gas-phase proton-transfer reaction Sn(CH₃)(OH)₃ + H₂O → Sn(OH)₄ + CH₄ by transition-state theory with Eckart tunneling on ωB97M-V//ωB97X-D3(BJ) (remark: this method missed its lab check on rates) → common logarithm of the high-pressure limiting rate coefficient in cm³ molecule⁻¹ s⁻¹ at 100 °C -32.0, common logarithm of the high-pressure limiting rate coefficient in cm³ molecule⁻¹ s⁻¹ at 200 °C -28.4, common logarithm of the high-pressure limiting rate coefficient in cm³ molecule⁻¹ s⁻¹ at 300 °C -25.9, common logarithm of the high-pressure limiting rate coefficient in cm³ molecule⁻¹ s⁻¹ at 400 °C -24.1
gas-phase proton-transfer reaction SiF₂(OH)₂ + H₂O → SiF(OH)₃ + HF by transition-state theory with Eckart tunneling on PBE0-D3(BJ)//ωB97X-D3(BJ) (remark: the same calculation in ωB97M-V missed its lab check on rates) → common logarithm of the high-pressure limiting rate coefficient in cm³ molecule⁻¹ s⁻¹ at 100 °C -26.7, common logarithm of the high-pressure limiting rate coefficient in cm³ molecule⁻¹ s⁻¹ at 200 °C -24.2, common logarithm of the high-pressure limiting rate coefficient in cm³ molecule⁻¹ s⁻¹ at 300 °C -22.5, common logarithm of the high-pressure limiting rate coefficient in cm³ molecule⁻¹ s⁻¹ at 400 °C -21.3